Calculated properties

Formula; Space group; System; Functional; Remark; Result
ZrTiNbN3; Imm2; -; GGA-PBEsol; -; density of states N(E) averaged over approximately E_F ± 0.4 eV 0.404 states/eV per atom
Sn5Si9; Cm; Ga incorporated on the Si sublattice (site 4 of 9), 1-in-27 replacement; GGA-PBE; -; density of states N(E) averaged over approximately E_F ± 0.4 eV 0.095 states/eV per atom
W2Mo2GeSi7; Pm; -; GGA-PBEsol; -; density of states N(E) averaged over approximately E_F ± 0.4 eV 0.134 states/eV per atom
PdSe2; Pa-3; Cu incorporated on the Pd sublattice, 1-in-8 replacement; vdW-DF-cx; -; density of states N(E) averaged over approximately E_F ± 0.4 eV 0.563 states/eV per atom
ordered Hf0.5Ti0.5B2; P6/mmm; -; GGA-PBEsol; -; density of states N(E) averaged over approximately E_F ± 0.4 eV 0.126 states/eV per atom
rock-salt TaC; -; Mn incorporated on the Ta sublattice, 1-in-16 replacement; GGA-PBEsol; -; "density of states N(E) averaged over approximately E_F ± 0.4 eV 0.368 states/eV per atom; spin polarization around the Fermi energy 6.74 %; net μ_spin per cell 1.87 μ_B; largest on-site spin moment 2.392 μ_B"
GaAl3As4; C2/m; under -1.2% of biaxial strain in the (11-20) plane; GGA-PBEsol; -; density of states N(E) averaged over approximately E_F ± 0.4 eV 0.293 states/eV per atom
A15 V3Si; -; Ge incorporated on the Si sublattice, 1-in-8 replacement; GGA-PBEsol; -; density of states N(E) averaged over approximately E_F ± 0.4 eV 1.246 states/eV per atom
TaW3S4Se4; P3m1; Sc substituting for W (site 1 of 3), 1 in 9; r²SCAN+rVV10; -; density of states N(E) averaged over approximately E_F ± 0.4 eV 0.306 states/eV per atom
Ti3Mo3Al11Ga; Cm; mid pair; LDA; doubtful: the cells may differ in a second way, such as a distortion that only some of them made, so their differences needn't come from the stated change; density of states N(E) averaged over approximately E_F ± 0.4 eV 0.605 states/eV per atom
MnP-type NiGe (010); -; 6.9 Å thick; LDA; -; density of states N(E) averaged over approximately E_F ± 0.4 eV 0.505 states/eV per atom
SbGa2AlP4; C2; -; rev-vdW-DF2; -; density of states N(E) averaged over approximately E_F ± 0.4 eV 0.177 states/eV per atom
Cu2TlTe2; I4/mmm; -; GGA-PBEsol; -; density of states N(E) averaged over approximately E_F ± 0.4 eV 0.344 states/eV per atom
Hf2TaW2C5; C2/m; -; r²SCAN; -; density of states N(E) averaged over approximately E_F ± 0.4 eV 0.257 states/eV per atom
Fe2B; I4/mcm; S incorporated on the B sublattice, 1-in-8 replacement; GGA-PBEsol; -; "density of states N(E) averaged over approximately E_F ± 0.4 eV 0.875 states/eV per atom; spin polarization around the Fermi energy -12.76 %; net μ_spin per cell 26.35 μ_B; largest on-site spin moment 1.767 μ_B"
AgIr; P4/mmm; -; LAK; -; "density of states N(E) averaged over approximately E_F ± 0.4 eV 0.591 states/eV per atom; spin polarization around the Fermi energy -45.45 %"
InBi; P4/nmm; -; GGA-PBEsol; -; density of states N(E) averaged over approximately E_F ± 0.4 eV 0.330 states/eV per atom
β1-NiZn; P4/mmm; -; GGA-PBEsol; -; density of states N(E) averaged over approximately E_F ± 0.4 eV 0.363 states/eV per atom
C49 ZrSi2; -; neutral B in an interstitial position, 30-atom simulation cell; LDA; -; density of states N(E) averaged over approximately E_F ± 0.4 eV 0.371 states/eV per atom
rock-salt ScN; Fm-3m; neutral C interstitial, 32-atom cell; GGA-PBEsol; -; density of states N(E) averaged over approximately E_F ± 0.4 eV 0.127 states/eV per atom
CoNiSi4; R-3m; -; r²SCAN; -; density of states N(E) averaged over approximately E_F ± 0.4 eV 0.180 states/eV per atom
HfZrTiN3; I4mm; neutral Hf-on-Ti antisite defect, 30-atom simulation cell; GGA-PBEsol; -; density of states N(E) averaged over approximately E_F ± 0.4 eV 0.352 states/eV per atom
Al3Co; Pm-3m; -; GGA-PBEsol; -; "density of states N(E) averaged over approximately E_F ± 0.4 eV 0.394 states/eV per atom; G_H 67.28 GPa; Young's modulus E in the Hill approximation 173.4 GPa; highest zone-center phonon frequency of the computed cell 407.2 cm⁻¹; mixing enthalpy (reference states: Al and Co, both in space group Fm-3m) -205.5 meV per atom; isotropic Poisson ratio (VRH) 0.288"
NbSn2S4Se2; P3m1; neutral Sn interstitial, 36-atom cell; PBE+D3(BJ); -; density of states N(E) averaged over approximately E_F ± 0.4 eV 0.364 states/eV per atom